DFT results

orthorhombic Pd₃Co₂ (Cmmm) by PET-OMat-S (machine-learned potential) (remark: without LO-TO splitting) → maximum zone-center phonon frequency (no LO-TO splitting) 251 cm^-1